Simulation summary

Formula, Symmetry, Functional, Total DOS at the Fermi energy calculated with SOC [per eV per atom]
Y2ScTe4, C2/m, r²SCAN+rVV10, 0.24